DFT results

When 3C-SiC (F-43m) with V on 3.12% of the Si sites (1.5×10²¹ cm⁻³) (periodic array of neutral dopants, at the undoped r2SCAN lattice, site symmetry -42m, no spin-orbit coupling) is calculated with TASK on r2SCAN geometries (remark: not checked against measurements; another form is close in energy, and other methods may prefer it), the fraction of the conduction band edge state on vanadium is 9.3 % and the spin splitting at the bottom of the conduction band (E_minority − E_majority) is 0.047 eV.